First-principles data

1. hydrogenated amorphous carbon (a-C:H) with 36% H (modelled as C96H54), one Ne atom, at one cell's lowest site, centred 2.61 Å from the nearest atom of the undisturbed glass, closest contact Ne to H 2.61 Å: r²SCAN on r²SCAN+rVV10 geometries (remark: not checked against measurements; the glass is a bond-switching model) gas insertion energy E_ins (w.r.t. the free gas, negative for binding) -0.06 eV
2. single interstitial Mo atom in a-Ti35Al15N50, atom relaxed after insertion at the largest voids, unweighted mean over sites: r²SCAN (remark: not checked against measurements; a learned potential made the glass) insertion energy relative to bulk Mo 1.43 eV
3. amorphous H12Si108 (a-Si:H, 10 at.% H), one H2O molecule, lowest-energy site in one cell, centered 2.54 Å from the nearest atom of the pristine glass, shortest H–H contact 1.83 Å: r²SCAN+rVV10 (remark: not checked against measurements; a learned potential made the glass; for the intact gas, which may also react with the glass) gas insertion energy E_ins (w.r.t. the free gas, negative for binding) -0.57 eV, zero-point energy (ZPE) contribution to the energy of solution 0.08 eV
4. single interstitial Ru atom in a-Si2N2O, charge +1, Fermi level at the gap centre, ⟨lowest-energy site⟩ averaged over the simulation cells: DD-PBE0 on r²SCAN geometries (remark: not checked against measurements; a learned potential made the glass; the guest binds to a flaw of the glass in some cells; the glass settled further in some cells) E_sol vs. isolated Ru atom -2.14 eV
5. a-SiO2 after densification, one NH3 molecule, lowest-energy interstitial site of one cell, centre 2.89 Å from the nearest pristine host atom, shortest contact with the host H···O 2.24 Å: r²SCAN+rVV10 (remark: not checked against measurements; the glass is a bond-switching model) gas insertion energy E_ins (w.r.t. the free gas, negative for binding) -0.61 eV, zero-point energy (ZPE) contribution to the energy of solution 0.08 eV
6. Ti (space group P6_3/mmc), point defect H_i, energetically preferred site, H with 6 neighboring Ti, referenced to H2 gas: r²SCAN solution energy E_sol excluding zero-point energy -0.53 eV, dissolution energy including zero-point vibrational energy -0.48 eV
7. amorphous Si28B6P4O75 (BPSG, 3 B : 2 P : 14 Si), one CO2 molecule, lowest-energy interstitial site of one cell, centre 2.71 Å from the nearest pristine host atom, shortest contact with the host C···O 2.77 Å: r²SCAN on r²SCAN+rVV10 geometries (remark: not checked against measurements; the glass is a bond-switching model) gas insertion energy E_ins (w.r.t. the free gas, negative for binding) -0.18 eV
8. NiAl (space group Pm-3m), point defect Co_Ni: RPBE on r²SCAN geometries (remark: not checked against measurements) dissolution energy of Co with elemental bulk Co and Ni as reference states 0.25 eV
9. TiAl (space group P4/mmm), interstitial S, most stable site, S next to 4 Ti and 2 Al, S taken from H2S with release of H2: r²SCAN (remark: not checked against measurements; run without spin, though r2SCAN would give the crystal moments) solution energy E_sol excluding zero-point energy 0.64 eV, dissolution energy including zero-point vibrational energy 0.58 eV
10. carbon-doped oxide (SiCOH) with one CH3 per Si (amorphous Si22C22O33H66 model), one Ne atom, lowest-energy interstitial site of one cell, centre 2.48 Å from the nearest pristine host atom, shortest contact with the host Ne···H 2.69 Å: r²SCAN on r²SCAN+rVV10 geometries (remark: not checked against measurements; the glass is a bond-switching model) gas insertion energy E_ins (w.r.t. the free gas, negative for binding) -0.05 eV
11. Mo2C (space group Pbcn), point defect Al_Mo: PBEsol on r²SCAN geometries (remark: not checked against measurements) dissolution energy of Al with elemental bulk Al and Mo as reference states 0.51 eV
12. ZrN (space group Fm-3m), point defect Cu_N, Δμ_i ≤ 0 and vacancy E_f ≥ 0 as the only bounds on the rich limits, no limits from other compounds: PBEsol on r²SCAN geometries (remark: not checked against measurements) E_sol(Cu), Zr-rich, μ_Cu = E_bulk(Cu) 2.43 eV, E_sol(Cu), N-rich, μ_Cu = E_bulk(Cu) 5.40 eV
13. ScAl (space group Pm-3m), one F atom captured by the Sc monovacancy, F with 2 Al and 3 Sc neighbors, incl. vacancy formation, μ_F from HF with H2 released, μ_Sc from pure Sc: RPBE on rescaled r²SCAN geometries (remark: not checked against measurements) solution energy E_sol excluding zero-point energy 0.93 eV, E_sol incl. r2SCAN ZPE 0.86 eV
14. an extra In atom in amorphous SiOₓ with x = 1.5, charge 0, mean over cells' lowest sites: DD-PBE0 on r²SCAN geometries (remark: not checked against measurements; the glass is a bond-switching model) E_sol vs. isolated In atom -0.36 eV
15. Mo3Si (space group Pm-3n), one F atom captured by the Si monovacancy, F neighboring 5 Mo, incl. Si vacancy formation, μ_F from F2(g), μ_Si from pure Si: RPBE on rescaled r²SCAN geometries (remark: not checked against measurements) solution energy E_sol excluding zero-point energy 2.83 eV, E_sol incl. r2SCAN ZPE 2.85 eV
16. Ta2C (space group P-3m1), point defect Cu_Ta: optB86b-vdW on r²SCAN geometries (remark: not checked against measurements) dissolution energy of Cu with elemental bulk Cu and Ta as reference states 3.38 eV